Simulation summary

Formula	System	Method	Remark	Mean reaction energy (from zero up to this coverage) [eV]	Mean reaction energy (from 7.3 per nm² up to this coverage) [eV]
H/β-Ga₂O₃(010) (reconstructed, no other adsorbates, H coverage 10.2 nm⁻²)	reaction 1/2 H2(g) → H(surface), 1.37 nm^2 surface supercell	HSE06//r²SCAN+rVV10	not checked against measurements; a rebuilt layer, which a real surface needn't reach	-0.53	-0.39